We ran r²SCAN+rVV10 on the reaction O-Hf(MeCp)2(OMe)* + H2S → O-Hf(MeCp)2(SH)* + MeOH (co-reactant's ligand exchange; following O-H* + Hf(MeCp)2Me(OMe) → O-Hf(MeCp)2(OMe)* + CH4; the grafted Hf is bonded to one O of the surface) on α-cristobalite SiO2(101) with 4.9 single silanols per nm² (1.63 nm² cell) and found that its Hf-S bond length of the newly formed bond in the product is 2.51 Å. When the gas-phase dissociation HfEt(NMe2)2 → HfEt(NMe2) + NMe2 is calculated with r²SCAN-D4//ωB97X-D3(BJ) (remark: not checked against measurements; the spin-orbit correction may lower a closed shell slightly too much), the bond dissociation energy (BDE) at 0 K is 3.91 eV.